Calculated properties

| Crystal | Symmetry | Method | Result | experimental value |
|---|---|---|---|---|
| NiTe | R3m | r2SCAN+rVV10 | mass per unit volume 8.21 g/cm3; formation energy ΔE_cp relative to the most competing phases -4 meV atom⁻¹; atomisation energy per atom 3.92 eV per atom; D(E_F) 0.52 per eV per atom | NiTe (P63/mmc): cohesive energy 660 kJ/mol (heats of formation); NiTe (imgreite, P63/mmc): density 8.47 g/cm³ (calculated from X-ray cell) |
| OsV | Pm-3m | DFT-r2SCAN | mass per unit volume 14.69 g/cm3; formation energy ΔE_cp relative to the most competing phases 13 meV atom⁻¹; atomisation energy per atom 6.72 eV per atom; D(E_F) 0.76 per eV per atom | - |
| AcAsS | P4mm | r2SCAN+D4 | mass per unit volume 7.06 g/cm3; formation energy ΔE_cp relative to the most competing phases 24 meV atom⁻¹ | - |
| Cr2LiO8Tb | P-4n2 | DFT-r2SCAN | mass per unit volume 3.78 g/cm3; formation energy ΔE_cp relative to the most competing phases -4 meV atom⁻¹ | - |
| CePt2Sn2Th | P-4m2 | DFT-r2SCAN | mass per unit volume 10.81 g/cm3; formation energy ΔE_cp relative to the most competing phases 39 meV atom⁻¹; atomisation energy per atom 5.74 eV per atom | - |
| ScRhH4 | Cmcm | DFT-r2SCAN | mass per unit volume 5.13 g/cm3; formation energy ΔE_cp relative to the most competing phases 58 meV atom⁻¹; atomisation energy per atom 3.60 eV per atom; D(E_F) 0.23 per eV per atom | - |
| La9Zn | P4/mmm | DFT-r2SCAN | mass per unit volume 6.26 g/cm3; atomisation energy per atom 3.74 eV per atom | - |
| AcAlHIn | P3m1 | DFT-r2SCAN | mass per unit volume 6.94 g/cm3; atomisation energy per atom 3.52 eV per atom | - |